Formula  Case  Functional  Remark  Result
amorphous InGaZnO4 with a low mass density of 5.24 g cm⁻³  O atom (of a hydroxyl; neighbours Zn at 1.96 Å (which has 4 O), In at 2.13 Å (5 O); H at 0.966 Å; 0.97 Å from the defect) at interstitial H (charge +1; as a hydroxyl; nearest metals Zn at 2.5 Å, In at 2.7 Å, Ga at 3.2 Å, Ga at 3.4 Å and Zn at 3.5 Å)  r2SCAN with a full core hole  such values missed their lab check; a learned potential made the glass  shift of the onset of the O K-edge absorption (relative to the same atom without the defect) 2.21 eV; shift of the centroid of the O K-edge absorption (relative to the same atom without the defect) 0.88 eV
amorphous oxide of In and Ga in the atomic ratio 1:2  O atom (neighbours Ga at 1.85 Å (which has 4 O), Ga at 1.98 Å (5 O), In at 2.13 Å (5 O); 3.13 Å from the defect) at an O vacancy (charge 0; the missing O was bonded to 4 In; nearest metals In at 1.9 Å, In at 2.1 Å, In at 2.2 Å, Ga at 3.3 Å and In at 3.6 Å)  r2SCAN with half a core hole  such values missed their lab check; a learned potential made the glass  shift of the onset of the O K-edge absorption (relative to the same atom without the defect) -0.41 eV; shift of the centroid of the O K-edge absorption (relative to the same atom without the defect) 0.12 eV
amorphous In-Zn oxide (In:Zn = 2:1)  O atom (neighbours In at 2.15 Å (which has 6 O), In at 2.17 Å (5 O), In at 2.28 Å (6 O), In at 2.37 Å (5 O); 2.5 Å from the defect) at an O vacancy (charge +2; the missing O was bonded to 3 In; nearest metals In at 2.3 Å, In at 2.7 Å, In at 2.8 Å, Zn at 2.9 Å and Zn at 3.0 Å)  LAK with a full core hole on r2SCAN geometries  such values missed their lab check; a learned potential made the glass; includes a lasting rearrangement of the glass  shift of the onset of the O K-edge absorption (relative to the same atom without the defect) -0.67 eV; shift of the centroid of the O K-edge absorption (relative to the same atom without the defect) -0.39 eV
amorphous oxide of In and Zn in the atomic ratio 1:5  O atom (neighbours Zn at 1.89 Å (which has 4 O), Zn at 1.95 Å (4 O), Zn at 1.97 Å (4 O), Zn at 2.07 Å (4 O); 3.86 Å from the defect) at an O vacancy (charge 0; the missing O was bonded to 2 In and 2 Zn; nearest metals In at 1.5 Å, Zn at 2.0 Å, In at 2.5 Å, Zn at 2.5 Å and Zn at 3.3 Å)  r2SCAN with half a core hole  such values missed their lab check; a learned potential made the glass; includes a lasting rearrangement of the glass  shift of the onset of the O K-edge absorption (relative to the same atom without the defect) 0.35 eV; shift of the centroid of the O K-edge absorption (relative to the same atom without the defect) -0.05 eV
amorphous oxide of In and Ga in the atomic ratio 1:5  O atom (neighbours Ga at 1.84 Å (which has 4 O), Ga at 1.98 Å (3 O), In at 2.22 Å (6 O); 3.14 Å from the defect) at an O vacancy (charge 0; the missing O was bonded to 1 In and 2 Ga; nearest metals In at 1.8 Å, Ga at 1.8 Å, Ga at 3.0 Å, Ga at 3.1 Å and Ga at 3.5 Å)  LAK with a full core hole on r2SCAN geometries  such values missed their lab check; a learned potential made the glass  shift of the onset of the O K-edge absorption (relative to the same atom without the defect) -0.71 eV; shift of the centroid of the O K-edge absorption (relative to the same atom without the defect) 0.04 eV
amorphous In-Ga-Zn-O (In:Ga:Zn = 2:1:3)  O atom (neighbours Ga at 1.84 Å (which has 4 O), In at 2.13 Å (5 O), In at 2.15 Å (5 O); 2.36 Å from the defect) at an O vacancy (charge 0; the missing O was bonded to 1 In, 1 Ga and 2 Zn; nearest metals Zn at 1.6 Å, Zn at 1.6 Å, In at 2.0 Å, Ga at 2.3 Å and Zn at 3.3 Å)  r2SCAN with half a core hole  such values missed their lab check; a learned potential made the glass  shift of the onset of the O K-edge absorption (relative to the same atom without the defect) -0.38 eV; shift of the centroid of the O K-edge absorption (relative to the same atom without the defect) -0.35 eV
amorphous oxide of Ga and Zn in the atomic ratio 5:1  O atom (of a hydroxyl; neighbours Ga at 1.90 Å (which has 4 O), Ga at 2.04 Å (5 O); H at 0.982 Å; 0.98 Å from the defect) at interstitial H (charge +1; as a hydroxyl; nearest metals Ga at 2.3 Å, Ga at 2.4 Å, Ga at 2.6 Å, Zn at 2.6 Å and Ga at 3.1 Å)  r2SCAN with a full core hole  such values missed their lab check; a learned potential made the glass  shift of the onset of the O K-edge absorption (relative to the same atom without the defect) 1.53 eV; shift of the centroid of the O K-edge absorption (relative to the same atom without the defect) 0.80 eV
amorphous oxide of In and Zn in the atomic ratio 5:1  O atom (neighbours In at 2.11 Å (which has 5 O), In at 2.12 Å (6 O), In at 2.13 Å (4 O); 2.41 Å from the defect) at an O vacancy (charge +2; the missing O was bonded to 4 In; nearest metals In at 2.4 Å, In at 2.4 Å, In at 2.6 Å, In at 2.7 Å and In at 3.6 Å)  r2SCAN with a full core hole  such values missed their lab check; a learned potential made the glass  shift of the onset of the O K-edge absorption (relative to the same atom without the defect) -0.28 eV; shift of the centroid of the O K-edge absorption (relative to the same atom without the defect) -0.32 eV
amorphous In-Ga-Zn-O (In:Ga:Zn = 3:2:1)  O atom (of a hydroxyl; neighbours Ga at 1.93 Å (which has 5 O), In at 2.23 Å (6 O); H at 0.987 Å; 0.99 Å from the defect) at interstitial H (charge +1; as a hydroxyl; nearest metals Ga at 2.4 Å, In at 2.6 Å, Ga at 2.7 Å, Ga at 3.1 Å and Ga at 3.2 Å)  LAK with a full core hole on r2SCAN geometries  such values missed their lab check; a learned potential made the glass; includes a lasting rearrangement of the glass  shift of the onset of the O K-edge absorption (relative to the same atom without the defect) 2.09 eV; shift of the centroid of the O K-edge absorption (relative to the same atom without the defect) 0.94 eV
amorphous In-Ga-Zn-O (In:Ga:Zn = 4:2:3)  O atom (of a hydroxyl; neighbours Ga at 2.11 Å (which has 6 O), In at 2.18 Å (6 O), In at 2.51 Å (6 O); H at 1.008 Å; 1.01 Å from the defect) at interstitial H (charge +1; as a hydroxyl; nearest metals Ga at 2.5 Å, In at 2.5 Å, In at 2.6 Å, Ga at 2.7 Å and In at 2.8 Å)  r2SCAN with a full core hole  such values missed their lab check; a learned potential made the glass  shift of the onset of the O K-edge absorption (relative to the same atom without the defect) 1.42 eV; shift of the centroid of the O K-edge absorption (relative to the same atom without the defect) 0.97 eV
amorphous In-Ga-Zn-O (In:Ga:Zn = 1:4:1)  O atom (neighbours Ga at 1.85 Å (which has 4 O), Zn at 1.89 Å (4 O), In at 2.05 Å (5 O); 3.82 Å from the defect) at an O vacancy (charge +2; the missing O was bonded to 1 In and 2 Ga; nearest metals Ga at 1.7 Å, Ga at 2.1 Å, In at 2.8 Å, Zn at 3.0 Å and Ga at 3.4 Å)  LAK with a full core hole on r2SCAN geometries  such values missed their lab check; a learned potential made the glass  shift of the onset of the O K-edge absorption (relative to the same atom without the defect) -0.90 eV; shift of the centroid of the O K-edge absorption (relative to the same atom without the defect) 0.05 eV
amorphous oxide of Ga and Zn in the atomic ratio 1:5  O atom (neighbours Zn at 1.94 Å (which has 4 O), Zn at 1.97 Å (4 O), Zn at 1.98 Å (4 O), Zn at 2.05 Å (3 O); 2.85 Å from the defect) at an O vacancy (charge 0; the missing O was bonded to 4 Zn; nearest metals Zn at 1.3 Å, Zn at 1.7 Å, Zn at 1.8 Å, Zn at 2.9 Å and Zn at 3.5 Å)  LAK with a full core hole on r2SCAN geometries  such values missed their lab check; a learned potential made the glass  shift of the onset of the O K-edge absorption (relative to the same atom without the defect) -0.38 eV; shift of the centroid of the O K-edge absorption (relative to the same atom without the defect) 0.07 eV
amorphous oxide of In and Zn in the atomic ratio 1:2  O atom (neighbours Zn at 2.04 Å (which has 4 O), Zn at 2.08 Å (4 O), In at 2.19 Å (4 O), In at 2.20 Å (6 O); 2.49 Å from the defect) at an O vacancy (charge +2; the missing O was bonded to 4 In; nearest metals In at 2.4 Å, In at 2.4 Å, In at 2.5 Å, In at 2.7 Å and Zn at 3.0 Å)  r2SCAN with a full core hole  such values missed their lab check; a learned potential made the glass; the structure isn't a minimum in HSE06  shift of the onset of the O K-edge absorption (relative to the same atom without the defect) 0.16 eV; shift of the centroid of the O K-edge absorption (relative to the same atom without the defect) -0.49 eV
amorphous oxide of Ga and Zn in the atomic ratio 1:2  O atom (neighbours Zn at 1.97 Å (which has 4 O), Zn at 1.99 Å (4 O), Ga at 2.06 Å (5 O), Zn at 2.11 Å (5 O); 2.62 Å from the defect) at an O vacancy (charge +2; the missing O was bonded to 4 Zn; nearest metals Zn at 2.2 Å, Zn at 2.6 Å, Zn at 3.0 Å, Ga at 3.1 Å and Zn at 3.2 Å)  r2SCAN with half a core hole  such values missed their lab check; a learned potential made the glass  shift of the onset of the O K-edge absorption (relative to the same atom without the defect) -0.37 eV; shift of the centroid of the O K-edge absorption (relative to the same atom without the defect) -0.28 eV
amorphous In-Ga-Zn-O (In:Ga:Zn = 1:1:2)  O atom (neighbours Zn at 1.89 Å (which has 4 O), Zn at 1.96 Å (4 O), In at 2.14 Å (5 O); 2.31 Å from the defect) at an O vacancy (charge +2; the missing O was bonded to 2 In and 2 Zn; nearest metals Zn at 2.3 Å, In at 2.3 Å, In at 2.3 Å, Zn at 2.8 Å and Zn at 3.2 Å)  r2SCAN with a full core hole  such values missed their lab check; a learned potential made the glass  shift of the onset of the O K-edge absorption (relative to the same atom without the defect) -0.39 eV; shift of the centroid of the O K-edge absorption (relative to the same atom without the defect) -0.02 eV
amorphous In-Ga-Zn-O (In:Ga:Zn = 1:2:1)  O atom (of those within 4 Å) whose 1s level changes most at an O vacancy (charge 0)  LAK with a full core hole on r2SCAN geometries  such values missed their lab check; a learned potential made the glass; some sites include a lasting rearrangement of the glass  shift of the onset of the O K-edge absorption (relative to the same atom without the defect, mean over 32 sites) -0.27 eV; shift of the onset of the O K-edge absorption (relative to the same atom without the defect, lowest of 32 sites) -1.27 eV; shift of the onset of the O K-edge absorption (relative to the same atom without the defect, highest of 32 sites) 0.24 eV; scatter (1σ) of the shift of the onset of the O K-edge absorption (over 32 sites) 0.33 eV; shift of the onset of the O K-edge absorption (relative to the same atom without the defect, mean over the 7 sites where it's bonded to 2 Ga and 1 Zn) -0.12 eV; shift of the onset of the O K-edge absorption (relative to the same atom without the defect, mean over the 3 sites where it's bonded to 2 In and 1 Ga) -0.42 eV